With HISS, we obtain for tetragonal Hf-Sn compound Hf8Sn (No. 139) an electronic DOS in a window of about ±0.2 eV centered on the Fermi energy of 0.565 states/eV per atom.
Calculations on Ba substituting for Rb in Rb2RhF6 (P-3m1) (1 in 6) with HLE16 yield a net spin magnetic moment per cell of 1.998 μB and a largest local magnetic moment (spin contribution) of 0.507 μB.
With HSE12s, we obtain for a neutral Mg vacancy in MgAg3Ga3 (R-3) (28-atom cell) an electronic DOS in a window of about ±0.4 eV centered on the Fermi energy of 0.242 states/eV per atom.
Calculations on P incorporated on the O sublattice (PO) (site 1 of 5) in orthorhombic scandium aluminum titanium oxide ScAlTiO5 (No. 36) (1-in-30 replacement) with HLE17 yield a calculated widest gap in the density of states around EF of 1.559 eV and a calculated E_gap (HOMO-LUMO) of 1.559 eV.
With SOGGA, we obtain for tetragonal zirconium nickel germanide ZrNi2Ge3 (No. 139) a calculated bandgap of 0.00 eV.
With vdW-DF2, we obtain for N incorporated on the O sublattice (NO) in trigonal CaZrTeO6 (No. 149) (1-in-18 replacement) a net spin magnetic moment per cell of 1 μB and a largest local magnetic moment (spin contribution) of 0.548 μB.
With GGA-PBEsol, we obtain for a neutral Sr vacancy (16-fold site) in Sr2Pd5P2 (P4/mmm) (36-atom cell, from the pure elements) (remark: doubtful) a defect formation energy of 3.61 eV.
Calculations on monoclinic V-Pd-Ni-Ag compound V6Pd3NiAg2 (No. 12) with HSE06 hybrid DFT yield a calculated bandgap of 0.00 eV.
With HISS+SOC, we obtain for orthorhombic rubidium platinum sulfide Rb2Pt3S4 (No. 69) a calculated Eg^dir of 3.077 eV.
With rev-vdW-DF2, we obtain for HfZr3S8 (Cm) a V/N of 22.6 Å^3/atom.
With EV93, we obtain for a neutral interstitial O atom (O(i)) in tetragonal Ba3InS4Cl (No. 140) (supercell size: 36 atoms) a calculated widest gap in the density of states around EF of 3.208 eV and a calculated E_gap (HOMO-LUMO) of 3.208 eV.
Calculations on the (110) face of tetragonal Ni-Cu-Al compound Ni5CuAl4 (No. 123) (6.1 Å thick layer) with GGA-PBEsol yield an E_surf of 1.82 J m⁻².
Calculations on monoclinic hafnium zirconium oxide HfZrO3 (No. 12) with GGA-PBEsol yield a formation energy of -3.04 eV atom⁻¹.
Calculations on Al substituting for Ti in TiS3 (P21/m) (1 in 8) with r2SCAN+D3(BJ) yield an a of 4.972 Å, a length of lattice vector b of 3.424 Å, a cell parameter along the c axis of 8.850 Å, an avg. dopant–NN distance (8 neighbors) of 2.617 Å and a change in average atomic volume of 1.642 %.
Calculations on a neutral Sb vacancy in MgNi9Sb2 (P4/mmm) (48-atom cell, from the pure elements) with r2SCAN meta-GGA (remark: doubtful) yield a defect formation energy of 2.73 eV.
With HSE06 hybrid DFT, we obtain for Ag substituting for Pd in Cs2PdSb2 (C2/c) (1 in 6) (remark: doubtful: it includes the strain energy of another functional's geometry) a substitution energy of 1.45 eV.